Calculated properties

PBEsol+D3(BJ) predicts that CsRb2As [Fm-3m] has a bulk modulus of 18 GPa.
PET-OMat-S (machine-learned potential) gives RbKCa2As2 [P4mm] a bulk modulus of 21 GPa.
PET-MAD-S 1.6 (machine-learned potential) predicts that KO3At [R3c] has a bulk modulus of 40 GPa.
GGA-PBEsol predicts that Lu3InO4F4 [P1] has a bulk modulus of 134 GPa.
GGA-PBEsol predicts that LiNaAg2I4 [I-42m] has a bulk modulus of 20 GPa.
GGA-PBEsol gives Rb3InH6 [Fm-3m] a bulk modulus of 20 GPa.
MACE-MPA-0 (machine-learned potential) predicts that In3GaN3Sb [Pmm2] has a bulk modulus of 85 GPa.
SevenNet-0 (machine-learned potential) gives dicobalt boride [C2/m] a bulk modulus of 261 GPa.